Computed values

Calculations on CuV₂(P₂O₇)₂ (space group P2₁/c) with r2SCAN+U yield an unsigned quadrupole coupling constant (QCC) of V of 10.0 MHz and a frequency of the uppermost V NQR line of 2.13 MHz.